Formula  Space group  Functional  Formation enthalpy [eV atom⁻¹]
V6AgNi  Pm-3, No. 200  LDA  0.06
TaZrC2  P-6, No. 174  PET-MAD-S 1.6 (machine-learned potential)  -0.25
quaternary Heusler MnCoNiSn  -  WC  -0.10
Hf4V3MoGa4  I-42m, No. 121  PET-OMat-S (machine-learned potential)  -0.35